Calculated properties

compound & system & theory & remark & result \\
\hline
NiAl(110) (clean surface) & reaction Hf(NMe2)4 → Hf(NMe2)3* + NMe2* (Hf(NMe2)4 = tetrakis(dimethylamido)hafnium) at a full inhibitor layer of butanethiol (bound by BuSH → C4H9S* + ½ H2; 6.5 per nm²), less one molecule per cell,, 0.92 nm² periodic slab, gas held at 10 Pa & transition-state theory on r²SCAN+rVV10 & not checked against measurements; a lower path may exist; a product has no bond to the surface, and might desorb; a surface atom is drawn up, over an unknown barrier; an inhibitor lifts off the surface, over an unknown barrier; an unconfirmed saddle; includes a rearrangement of the surface; the inhibitors move aside, over an unknown barrier; the reference layer relaxed to a lower form; with estimated vibrations & log10 of the rate constant of the reverse reaction in s⁻¹ at 250 °C 10.0 \\
amorphous Si3N4 with 4.3 NH2 and 4.3 NH per nm² & reaction N-H* + MoCl5 → N-MoCl4* + HCl at a full inhibitor layer of phenol (bound by phenol → C6H5O* + H*; 1.7 per nm²), less one molecule per cell,, 1.16 nm² cell, gas at 10 Pa & transition-state theory on optB88-vdW//r²SCAN+rVV10 & not checked against measurements; its edge-sharing tetrahedra may be unusually reactive; one patch of a glass that a learned potential made; the slab has a lower form; with estimated vibrations & log10 of the rate constant of the reverse reaction in s⁻¹ at 400 °C 9.5; log10 of the reactive sticking probability at 400 °C 0.0 \\
monoclinic ZrO$_{2}$(-111), hydroxylated (4.5 bridging OH per nm²) & reaction [C2H3O2]* + HfCl4 → Cl* + [C2H3O2]HfCl3* at a full inhibitor layer of acetic acid (bound by AcOH + OH* → C2H3O2* + H2O; 4.5 per nm²), less one molecule per cell,, 1.33 nm² periodic slab, gas held at 10 Pa & transition-state theory on HSE06-D3(BJ)//r²SCAN+rVV10 & not checked against measurements; a higher saddle may lie on the way; an unconfirmed saddle; in the adsorbed product the ligand only bridges to the surface; with estimated vibrations & log10 of the rate constant of the reverse reaction in s⁻¹ at 250 °C 7.2 \\
W(110) (clean surface) & reaction MoO2Br2 → MoO2Br* + Br* at a full inhibitor layer of butanethiol (bound by BuSH → C4H9S* + ½ H2; 6.1 per nm²), 1.48 nm² periodic slab, gas held at 10 Pa & transition-state theory on r²SCAN+rVV10 & not checked against measurements; from a constrained structure, not a true saddle; the inhibitors move aside, over an unknown barrier; the top may be a constrained point on the way into the layer; with estimated vibrations & log10 of the rate constant of the reverse reaction in s⁻¹ at 400 °C -8.7; log10 of the reactive sticking probability at 400 °C -20.1 \\
TiN(111), with a full layer of O in the places of the next N, and H on one O in three, carrying the product of O-H* + MoCp2H2 → O-MoH(C5H5)2* + H2 & reaction MoH(C5H5)2* + H2 → MoH2(C5H5)2* + H* (with that H on an atom that held the fragment), 0.93 nm² periodic slab, gas held at 10 Pa & transition-state theory on r²SCAN+rVV10 & not checked against measurements; a product has no bond to the surface, and might desorb; a structure isn't fully relaxed; other bonds change too; the precursor's own reaction is doubtful; the reference surface relaxed to a lower form & log10 of the rate constant of the reverse reaction in s⁻¹ at 250 °C -11.1 \\
bare Pt(111) & reaction Ru(cymene)(chd) → Ru(chd)* + cymene* (Ru(cymene)(chd) = (1,3-cyclohexadiene)(p-cymene)ruthenium), 1.07 nm² cell, gas at 10 Pa & transition-state theory on r²SCAN+rVV10 & this method missed its lab check on sticking probabilities; from a constrained structure, not a true saddle; its electronic state is in doubt; with estimated vibrations & log10 of the rate constant of the reverse reaction in s⁻¹ at 250 °C 4.9 \\
hydroxylated wurtzite ZnO(0001), with 5.6 bridging OH per nm² & reaction O-H* + MoF6 → O-MoF5* + HF (with that O pulled off the surface in the product's settled form), 1.08 nm² cell, gas at 10 Pa & transition-state theory on optB88-vdW//r²SCAN+rVV10 & r2SCAN+rVV10 missed its lab check on sticking probabilities; the polar slab has an unscreened field; the saddle may be that of another motion & log10 of the rate constant of the reverse reaction in s⁻¹ at 250 °C 10.2; log10 of the reactive sticking probability at 250 °C 0.0 \\
hydroxylated rutile SnO2(110), with 4.7 terminal OH and 4.7 bridging OH per nm² & reaction O-H* + MoF6 → O-MoF5* + HF, 1.29 nm² cell, gas at 10 Pa & transition-state theory on r²SCAN+rVV10 & this method missed its lab check on sticking probabilities; a lower path may exist; a proton moves first, over the path's highest saddle; other bonds change too; sensitive to the slab's thickness & log10 of the rate constant of the reverse reaction in s⁻¹ at 250 °C 10.7; log10 of the reactive sticking probability at 250 °C -0.2 \\
amorphous HfO$_{2}$ with 6.7 OH per 100 Å² of surface & reaction O-H* + HfCp(NMe2)3 → O-Hf(C5H5)(NMe2)2* + HNMe2 (HfCp(NMe2)3 = (cyclopentadienyl)tris(dimethylamido)hafnium) at a full inhibitor layer of 1,3-dimethylimidazol-2-ylidene (bound by IMe + H* → C5H9N2*; 0.8 per nm²), 1.19 nm² periodic slab, gas held at 10 Pa & transition-state theory on optB88-vdW//r²SCAN+rVV10 & not checked against measurements; from a constrained structure, not a true saddle; one patch of a glass that a learned potential made; the rate leaves out the wait in a deeper state, so may be far too fast; the top may be a constrained point on the way into the layer; with estimated vibrations & log10 of the rate constant of the reverse reaction in s⁻¹ at 250 °C 1.0; log10 of the reactive sticking probability at 250 °C -0.9 \\
bare Cu(111) & reaction Hf(OiPr)4 → C12H27HfO4* + H* (by C-H scission; Hf(OiPr)4 = tetraisopropoxohafnium) at a full inhibitor layer of acetic acid (bound by AcOH → C2H3O2* + ½ H2; 6.7 per nm²), 1.48 nm² cell, gas at 10 Pa & transition-state theory on r²SCAN+rVV10 & not checked against measurements; a product has no bond to the surface, and might desorb; the inhibitors move aside, over an unknown barrier; with estimated vibrations & log10 of the rate constant of the reverse reaction in s⁻¹ at 250 °C 5.9 \\
amorphous MoO3 with 4.1 OH per nm² (a model of molybdenum's native oxide) & reaction O-H* + MoO2Cl2 → O-MoO2Cl* + HCl at a full inhibitor layer of pyridine (bound by pyridine → C5H4N* + H*; 2.0 per nm²), 1.46 nm² cell, gas at 10 Pa & transition-state theory on optB88-vdW//r²SCAN+rVV10 & not checked against measurements; from a constrained structure, not a true saddle; one patch of a glass that a learned potential made; with estimated vibrations & log10 of the rate constant of the reverse reaction in s⁻¹ at 400 °C 12.7; log10 of the reactive sticking probability at 400 °C 0.0 \\
Mo(110) (clean surface) & reaction Mo(CO)6 → Mo(CO)5* + CO* at a full inhibitor layer of (dimethylamino)trimethylsilane (bound by SiMe3(NMe2) → SiC5H14N* + ½ H2; 2.0 per nm²), 1.54 nm² periodic slab, gas held at 10 Pa & transition-state theory on optB88-vdW//r²SCAN+rVV10 & not checked against measurements; from a constrained structure, not a true saddle; the inhibitors move aside, over an unknown barrier; the rate leaves out the wait in a deeper state, so may be far too fast; the top may be a constrained point on the way into the layer; with estimated vibrations & log10 of the rate constant of the reverse reaction in s⁻¹ at 250 °C -23.5; log10 of the reactive sticking probability at 250 °C -10.4 \\
Si(100)-(2×1), with one H on each dimer atom, carrying the product of Mo(MeCp)(CO)2(NO) → Mo(MeCp)(CO)(NO)* + CO & reaction MoH(MeCp)(CO)(NO)* + H2 → MoH2(CO)(NO)* + MeCpH, 1.18 nm² periodic slab, gas held at 10 Pa & transition-state theory on r²SCAN+rVV10 & not checked against measurements; a lower path may exist; other bonds change too & log10 of the rate constant of the reverse reaction in s⁻¹ at 250 °C 12.5 \\
hexagonal-phase La$_{2}$O$_{3}$(0001) hydroxylated to 10.0 OH groups/nm² & reaction [C4H9S]* + MoO2Cl2 → Cl* + [C4H9S]MoO2Cl at a full inhibitor layer of butanethiol (bound by BuSH + OH* → C4H9S* + H2O; 5.8 per nm²), 1.20 nm² periodic slab, gas held at 10 Pa & transition-state theory on HSE06-D3(BJ)//r²SCAN+rVV10 & not checked against measurements; from a constrained structure, not a true saddle; in the adsorbed product the ligand only bridges to the surface; other bonds change too; the constraint may raise the top; the slab has a lower form; the surface has many forms, and lower ones may exist; with estimated vibrations & log10 of the rate constant of the reverse reaction in s⁻¹ at 400 °C 10.5 \\
bare Ru(0001) & reaction Hf(NMe2)4 → C8H23HfN4* + H* (by C-H scission; Hf(NMe2)4 = tetrakis(dimethylamido)hafnium) at a full inhibitor layer of pentanenitrile (bound by BuCN → C5H8N* + ½ H2; 2.5 per nm²), less one molecule per cell,, 1.57 nm² cell, gas at 10 Pa & transition-state theory on r²SCAN+rVV10 & not checked against measurements; a higher saddle may lie on the way; an unconfirmed saddle; no path to this product was searched; with estimated vibrations & log10 of the rate constant of the reverse reaction in s⁻¹ at 250 °C 9.3 \\
CoSi$_{2}$(111) terminating in a Si-Co-Si sandwich layer, without adsorbates & reaction Hf(NMe2)4 → C8H23HfN4* + H* (by C-H scission; Hf(NMe2)4 = tetrakis(dimethylamido)hafnium) at a full inhibitor layer of butanethiol (bound by BuSH → C4H9S* + H*; 3.6 per nm²), less one molecule per cell,, 1.10 nm² periodic slab, gas held at 10 Pa & transition-state theory on optB88-vdW//r²SCAN+rVV10 & not checked against measurements; other bonds change too; with estimated vibrations & log10 of the rate constant of the reverse reaction in s⁻¹ at 250 °C 6.7 \\
amorphous InGaZnO$_{4}$ with 6.9 OH per 100 Å² of surface & reaction Mo(PhEt)2 → Mo(PhEt)* + PhEt (Mo(PhEt)2 = bis(ethylbenzene)molybdenum), 1.16 nm² periodic slab, gas held at 10 Pa & transition-state theory on optB88-vdW//r²SCAN+rVV10 & r2SCAN+rVV10 missed its lab check on sticking probabilities; a lower path may exist; crowded by its periodic images; one patch of a glass that a learned potential made; the slab has a lower form & log10 of the rate constant of the reverse reaction in s⁻¹ at 250 °C 1.9; log10 of the reactive sticking probability at 250 °C -4.5 \\
bare cubic TaN(100), distorted & reaction butanal → C4H7O* + H* (by C-H scission, on the surface's metal atoms), 1.54 nm² cell, gas at 10 Pa & transition-state theory on rev-vdW-DF2//r²SCAN+rVV10 & this method missed its lab check on sticking probabilities; a lower path may exist; a structure isn't fully relaxed; its electronic state is in doubt; the ideal slab's distortion is peculiar to this cell; with estimated vibrations & log10 of the rate constant of the reverse reaction in s⁻¹ at 250 °C 8.5; log10 of the reactive sticking probability at 250 °C 0.0 \\
wurtzite CoO(0001) with 5.7 bridging OH per nm² (a model of cobalt's native oxide) & reaction Ru(PhEt)(Et-chd) → Ru(PhEt)* + Et-chd (Ru(PhEt)(Et-chd) = (1-ethyl-1,4-cyclohexadiene)(ethylbenzene)ruthenium), 1.40 nm² cell, gas at 10 Pa & transition-state theory on rev-vdW-DF2//r²SCAN+rVV10 & this method missed its lab check on sticking probabilities; a lower path may exist; this method nearly closes the oxide's gap & log10 of the rate constant of the reverse reaction in s⁻¹ at 250 °C 1.3; log10 of the reactive sticking probability at 250 °C -9.0 \\
Si$_{0.5}$Ge$_{0.5}$(100) surface with each dimer's Si bearing OH and its Ge bearing H, on alternate sides of the dimer row & reaction Ge-H* + RuO4 → Ge-(RuO4·H)*, 1.22 nm² periodic slab, gas held at 10 Pa & transition-state theory on rev-vdW-DF2//r²SCAN+rVV10 & this method missed its lab check on sticking probabilities; a lower, reacted state exists; its electronic state is in doubt; one random arrangement of the alloy & log10 of the rate constant of the reverse reaction in s⁻¹ at 250 °C -5.9; log10 of the reactive sticking probability at 250 °C 0.0 \\
AlN(0001), with NH2 on three in four of the top Al atoms and NH3 on the rest, carrying the product of N-H* + Ru(cymene)(chd) → N-Ru(cymene)(chd·H)* & reaction Ru(cymene)(chd·H)* + H2 → Ru(chd·H)(H2)* + cymene (with the co-reactant's H-H bond parted), 1.00 nm² periodic slab, gas held at 10 Pa & transition-state theory on HSE06-D3(BJ)//r²SCAN+rVV10 & not checked against measurements; a lower path may exist; crowded by its periodic images; the ligand could probably leave far faster unaided; the polar slab has an unscreened field; the precursor's own reaction is doubtful; the reference surface relaxed to a lower form & log10 of the rate constant of the reverse reaction in s⁻¹ at 250 °C 3.2; log10 of the reactive sticking probability at 250 °C -0.3 \\
Co(0001) (clean surface) & reaction CoCp(CO)2 → C7H4CoO2* + H* (by C-H scission; CoCp(CO)2 = dicarbonyl(cyclopentadienyl)cobalt), 0.84 nm² periodic slab, gas held at 10 Pa & transition-state theory on rev-vdW-DF2//r²SCAN+rVV10 & this method missed its lab check on sticking probabilities; other bonds change too; with estimated vibrations & log10 of the rate constant of the reverse reaction in s⁻¹ at 250 °C 10.0 \\
amorphous Al$_{2}$O$_{3}$ with 7.2 OH per 100 Å² of surface & reaction O-H* + GaCl3 → O-GaCl2* + HCl at a full inhibitor layer of (dimethylamino)trimethylsilane (bound by SiMe3(NMe2) + H* → SiC3H9* + C2H7N; 2.7 per nm²), 1.11 nm² periodic slab, gas held at 10 Pa & transition-state theory on ωB97M-V//r²SCAN+rVV10 & not checked against measurements; one patch of a glass that a learned potential made; the slab has a lower form; with estimated vibrations & log10 of the rate constant of the reverse reaction in s⁻¹ at 250 °C 8.4; activation energy from the local Arrhenius slope for gaseous product desorption at 250 °C 0.24 eV; 250 °C desorption rate constant of the gaseous product, as log10(k/s⁻¹) 12.6 \\
GaN(0001) slab in which three of every four top gallium atoms carry OH and the fourth carries H$_{2}$O & reaction O-H* + Hf(NMe2)4 → O-Hf(NMe2)3* + HNMe2 (with further changes of bonds; Hf(NMe2)4 = tetrakis(dimethylamido)hafnium), 1.05 nm² periodic slab, gas held at 10 Pa & transition-state theory on rev-vdW-DF2//r²SCAN+rVV10 & this method missed its lab check on sticking probabilities; a lower path may exist; a lower, reacted state exists; other bonds change too; the polar slab has an unscreened field; the slab has a lower form & log10 of the rate constant of the reverse reaction in s⁻¹ at 250 °C 0.7 \\